We ran transition-state theory on HSE06-D3(BJ)//r²SCAN+rVV10 on the etch step H(g) → H (on the site's neighbour Si), with none of the surface's bonds parted (the first reaction of H• near the Si-Si back bond of (*Si)2SiCl2; once the site has reacted with 1 Cl2) on Si0.5Ge0.5(100)-(2×1), with one Cl on each dimer atom (near the site: one Si that starts bonded to Si at 2.33, Si at 2.35, Si at 2.35 and Ge at 2.41 Å, 1.22 nm² cell) (remark: this method missed its lab check on barriers; another bond may react more easily; includes the strain of a crowded layer; one random arrangement of the alloy; semilocal DFT tends to lower or remove radicals' barriers; the saddle may be that of another motion) and found that its log10 of the reaction rate per free site in s⁻¹ from the gas phase at 1 Torr and 25 °C is 3.0, its log10 of the reaction rate per free site in s⁻¹ from the gas phase at 1 Torr and 250 °C is 3.9 and its log10 of the reaction rate per free site in s⁻¹ from the gas phase at 1 Torr and 600 °C is 4.5. When the reaction Si2H6(g) + H* → Si2H5* + H2(g) (exchange with a surface group; the molecule's Si atom gives one of its own H atoms to the leaving group, and takes the surface's) at a surface Ge atom on H/Ge(110) (A = 1.36 nm² per surface cell) is calculated with transition-state theory on r²SCAN+rVV10 (remark: not checked against measurements), the log10 of the reaction rate per free site in s⁻¹ from the gas at 1 Torr and 300 °C is -12.8, the log10 of the reaction rate per free site in s⁻¹ from the gas at 1 Torr and 400 °C is -10.3, the log10 of the reaction rate per free site in s⁻¹ from the gas at 1 Torr and 500 °C is -8.4, the log10[k(300 °C)/s⁻¹], starting from the adsorbed state is -4.6 and the log10[k(400 °C)/s⁻¹], starting from the adsorbed state is -1.9.